compound, case, theory, remark, core-level C 1s binding-energy shift (relative to C bonded to 3 H and C in gaseous Hf(NEtMe)4) [eV]
am-Al2O3 with a surface OH concentration of 7.2 per nm², "C atom (in C12H33HfN4; bonded to 3 H and C; 3.8 Å above the adsorbate-free surface's top heavy atom; one of 3 alike) of reacted Hf(NEtMe)4 (turned into C12H33HfN4 (with H from the slab, on O)), θ = 0.45 nm⁻²", r2SCAN ΔSCF on r2SCAN+rVV10 geometries, "not checked against measurements; one small patch, and a learned potential made the glass; the surface is metastable, as it has a lower form; other products may be lower", 0.02